Calculated properties

With LDA, we obtain for SrBe2PAs (I4mm) a mean electron effective mass of 0.68 m_e.
With HSEsol, we obtain for the Ti2Nb3N5(010) surface (C2/m) (4.3 Å film) (remark: doubtful: it includes the strain energy of another functional's geometry) a surface energy of 1.5 J/m2.
With HSE06, we obtain for the (110) surface of Cs2TaBr2I4 (C2/m) (6.4 Å film) a work function of 3.8 eV.
With PBEsol+U+SOC, we obtain for the MgMn2F6(0001) surface (R-3) (10.1 Å film) an ionization energy of 7.5 eV.
With r²SCAN, we obtain for P substituting for Te in CuCo2Te4 (I41/amd) (1 in 16) a lattice constant a of 7.514 Å, a lattice constant c of 10.61 Å, a mean distance from the doped site to its 4 nearest neighbours of 2.300 Å and a change in volume per atom of -2.300 %.
Calculations on the (10-11) surface of Co3Ge2 (R-3m) (4.2 Å film) with PBEsol+DMFT yield a computed band gap of 0.0 eV.
Calculations on the MgRu2Al3(101) surface (P4/mmm) (11.7 Å film) with HSE06 yield a computed band gap of 0.0 eV.
With EAM (force field), we obtain for WMo8 (I4/mmm) a volume of 16 Å³/atom.
Calculations on ZnIn3AsSe4 (P1) with HSE06 yield a lattice constant a of 5.889 Å, a lattice constant b of 7.180 Å and a lattice constant c of 7.215 Å.
With r²SCAN, we obtain for the Sb_As^0 defect (site 1 of 2) in In3PAsSb (Pmm2) (24-atom cell) a mean outward shift of the defect site's first shell of neighbours of 0.124 Å and a largest shift of a host atom of 0.144 Å.
Calculations on the (001) surface of MgCo4Ge6 (I-42m) (4.3 Å film) with PBEsol yield a work function of 5.0 eV.
Calculations on the strontium orthogermanate(010) surface (P21/m) (14.6 Å film) with r²SCAN yield a computed band gap of 3.9 eV.
With HSE03, we obtain for a (110) film of Ru3Ir2NiAl2 (about 8 Å thick (on the ordered crystal's own axes), with Cu for the outermost Al) a computed band gap of 0.0 eV.
Calculations on MgNiSn2 (Cmmm) with HSE06 (remark: doubtful: it includes the strain energy of another functional's geometry) yield a formation energy of -0.2 eV/atom.
With HSE06, we obtain for Zr3RuFe2 (P4/mmm) a density of states within about 0.4 eV of the Fermi level of 0.448 states/eV per atom, a spin polarisation near the Fermi level of -15.00 % and a largest spin moment on one atom of 1.735 μB.
With r2SCAN+rVV10, we obtain for Pt4S3Se4Te (Cm) a lattice constant a of 22.23 Å, a lattice constant b of 3.694 Å and a lattice constant c of 6.393 Å.